Formula, Theory, Remark, Result
"GB diffusion of C in fcc Cu, Σ9 (114)[11̄0] symmetric tilt boundary", PBEsol, the same calculation in r2SCAN missed its lab check, interstitial C migration energy along [11̄0] 0.82 eV; interstitial C migration energy along [221̄] 1.48 eV
grain-boundary diffusion of C along the (112̄1)[11̄00] symmetric tilt boundary of hcp Ru, PBEsol, the same calculation in r2SCAN missed its lab check, interstitial C migration energy along [11̄00] 1.23 eV; interstitial C migration energy along [112̄6̄] 1.23 eV